DFT results

Task: estimate the DFT (r2SCAN) result for ScMg₃Pd₂ (No. 26).
Answer: interband ε2 (0.5 eV) 97, interband ε2 (0.75 eV) 60, interband ε2 (1 eV) 40, interband ε2 (1.25 eV) 29, interband ε2 (1.5 eV) 22 and interband ε2 (2 eV) 14

Q: What does DFT (r2SCAN) give for Au₇Zn₂Ga₂ (No. 44)?
A: The interband ε2 (0.5 eV) is 162, the interband ε2 (0.75 eV) is 58, the interband ε2 (1 eV) is 35, the interband ε2 (1.25 eV) is 26, the interband ε2 (1.5 eV) is 21 and the interband ε2 (2 eV) is 14.

Task: estimate the DFT (r2SCAN) result for LaPd5P2 (Immm).
Answer: interband ε2 (0.5 eV) 70, interband ε2 (0.75 eV) 37, interband ε2 (1 eV) 26, interband ε2 (1.25 eV) 22, interband ε2 (1.5 eV) 17 and interband ε2 (2 eV) 13

Task: estimate the DFT (r2SCAN) result for NiRhAl₂ (No. 51).
Answer: interband ε2 (0.5 eV) 55, interband ε2 (0.75 eV) 30, interband ε2 (1 eV) 35, interband ε2 (1.25 eV) 25, interband ε2 (1.5 eV) 16 and interband ε2 (2 eV) 11

Q: What does DFT (r2SCAN) give for NiZn (No. 12)?
A: The interband ε2 (0.5 eV) is 47, the interband ε2 (0.75 eV) is 29, the interband ε2 (1 eV) is 28, the interband ε2 (1.25 eV) is 24, the interband ε2 (1.5 eV) is 20 and the interband ε2 (2 eV) is 14.

Task: estimate the r²SCAN+rVV10 result for RbKPb₂Bi₂ (No. 44).
Answer: interband ε2 (0.5 eV) 8.3, interband ε2 (0.75 eV) 13, interband ε2 (1 eV) 38, interband ε2 (1.25 eV) 66, interband ε2 (1.5 eV) 36 and interband ε2 (2 eV) 13

Task: estimate the DFT (r2SCAN) result for Ni₇ZnAs₂ (No. 139).
Answer: interband ε2 (0.5 eV) 74, interband ε2 (0.75 eV) 52, interband ε2 (1 eV) 49, interband ε2 (1.25 eV) 33, interband ε2 (1.5 eV) 26 and interband ε2 (2 eV) 18

Q: What does DFT (r2SCAN) give for Sr₃In₂Si₂ (No. 71)?
A: The interband ε2 (0.5 eV) is 6.8, the interband ε2 (0.75 eV) is 7.9, the interband ε2 (1 eV) is 11, the interband ε2 (1.25 eV) is 9.8, the interband ε2 (1.5 eV) is 11 and the interband ε2 (2 eV) is 12.